DFT results

ZrFeSb (zirconium iron antimonide) in P63mc, #186
functional: HSE06 hybrid DFT
remark: doubtful: it includes the strain energy of another functional's geometry
E_form: -0.39 eV atom⁻¹

Li3TaSe4 (lithium tantalum selenide) in I-42m, #121
functional: PET-OMAD-S (machine-learned potential)
E_form: -0.96 eV atom⁻¹

Re3S5TaTe3 in P3m1, #156
functional: SevenNet-l3i5 (machine-learned potential)
remark: doubtful: it includes the strain energy of another functional's geometry
E_form: -0.30 eV atom⁻¹

Cs2K2HgSb2 in R-3m
functional: AM05
remark: doubtful: it includes the strain energy of another functional's geometry
E_form: -0.43 eV atom⁻¹

VMoS2Se2 in C2/m
functional: r²SCAN+rVV10
E_form: -0.78 eV atom⁻¹

Mn3Au11 intermetallic in C2/m, #12
functional: r2SCAN meta-GGA
remark: doubtful: it includes the strain energy of another functional's geometry
E_form: -0.17 eV atom⁻¹

Zr3Pt4Sb4 (zirconium platinum antimonide) in I-42m, #121
functional: r2SCAN meta-GGA
E_form: -1.02 eV atom⁻¹

Fe2AgAl3 intermetallic in P4/mmm, #123
functional: MACE-MPA-0 (machine-learned potential)
E_form: -0.26 eV atom⁻¹

As3SSc4 in Cmmm, #65
functional: SevenNet-l3i5 (machine-learned potential)
E_form: -1.51 eV atom⁻¹

CrPd12Zn3 intermetallic in P4/mmm, #123
functional: PET-OMat-S (machine-learned potential)
E_form: -0.26 eV atom⁻¹

AsN3O2Si4 in P1, #1, ordered, space group P1, 42% unlike pairs
functional: r2SCAN meta-GGA
E_form: -1.40 eV atom⁻¹

ordered Sc0.5Al0.5N in R-3m, #166
functional: DFT-LDA
remark: doubtful: it includes the strain energy of another functional's geometry
E_form: -1.87 eV atom⁻¹

KRb3I4 in Cmmm
functional: HSE06 hybrid DFT
E_form: -1.70 eV atom⁻¹

NaBeBi intermetallic in P4/nmm, #129
functional: HSE06 hybrid DFT
E_form: -0.06 eV atom⁻¹

In4SSe3Te2 in R3m
functional: vdW-DF-cx
remark: doubtful: it includes the strain energy of another functional's geometry
E_form: -0.44 eV atom⁻¹

Se2Te2TiZr in P-3m1, #164
functional: optB88-vdW
remark: doubtful: it includes the strain energy of another functional's geometry
E_form: -1.10 eV atom⁻¹